Computed values

* V<sub>3</sub>Te<sub>2</sub> (#139): r2SCAN+rVV10 largest atomic magnetic moment 1.40 Bohr magnetons, spontaneous magnetization 0.10 T, absolute DOS spin polarization at E<sub>F</sub> 5 %, energy change from FM to the most stable non-FM ordering -21 meV per magnetic atom
* (331)-oriented fcc zirconium surface: r²SCAN work function Φ 3.50 eV; vs measured: Zr (P63/mmc): work function = 4.06 eV